Computed values

* gaseous Zn(NHMe)2⁻, doublet, anion of: bis(methylamido)zinc: ωB97X-D3(BJ) (remark: the ion is at best metastable) Zn-N distance (center to ligand) 1.927 Å, N-Zn-N angle 121 degrees